Within r2SCAN meta-GGA, Ti2C (I41/amd) is found to have a crystal density of 4.47 g/cc, a signed distance to the hull of all other phases (positive above) of 57 meV atom⁻¹, an E_coh of 6.36 eV atom⁻¹ and a density of states at the Fermi energy of 0.66 per eV per atom.
Nb2CuZn2Al (C2/m) was studied in r2SCAN meta-GGA, where its crystal density equals 7.71 g/cc, its signed distance to the hull of all other phases (positive above) equals 7 meV atom⁻¹, its E_coh equals 4.17 eV atom⁻¹ and its density of states at the Fermi energy equals 0.41 per eV per atom.